## Mg substituting for Al at the Σ5 (310)[001] symmetric tilt grain boundary in θ-CuAl2, 1.1 solute atoms per nm²
DFT (r2SCAN) results
remark: may include another fault beside the boundary
closest Mg-Al approach: 2.76 Å
closest Mg-Cu approach: 2.89 Å
Bader charge of the Mg solute: 1.57 e
grain boundary expansion relative to the clean boundary, measured along the boundary normal: 0.02 Å